DFT results

- FeMnRb2C6N6 (space group No. 225), uniaxially strained by -1% along [111]: HSE06 largest atomic spin magnetic moment 1.003 μ_B
- ordered PbSnTe0.5S0.5Se (space group No. 8): rev-vdW-DF2 ΔEf -0.47 eV atom⁻¹
- Cr7Ti6 (space group No. 166): MACE-MPA-0 (machine-learned potential) cell volume per atom 14.1 A^3/atom
- MgCd5STe5 (space group No. 25): HSE06 theoretical lowest direct bandgap 1.693 eV, median energy of optical transitions 5.469 eV